Simulation summary

With hybrid DFT (HSE06), we obtain for Gd(OH)Se (P21/m) a calculated band gap Eg of 3.1 eV.
Calculations on Sc4IrAg3 (R-3m) with DFT (r2SCAN) yield a calculated band gap Eg of 0.0 eV.
Calculations on Sr2MnNi3As4 (P-4m2) with hybrid DFT (HSE06) yield a calculated band gap Eg of 0.0 eV.
Calculations on C26H16N2S2 (P-1) with hybrid DFT (HSE06) yield a calculated band gap Eg of 2.2 eV.
With hybrid DFT (HSE06), we obtain for ordered NiSe0.75S0.25 (Pmn21) a calculated band gap Eg of 0.0 eV.
Calculations on SrSnSe2 (P4/mmm) with hybrid DFT (HSE06) yield a calculated band gap Eg of 0.3 eV.
Calculations on TlLa2CuSe4 (Cmcm) with r²SCAN+rVV10 yield a calculated band gap Eg of 1.1 eV.
With r²SCAN+rVV10, we obtain for C12H18IN (P21) a calculated band gap Eg of 3.7 eV.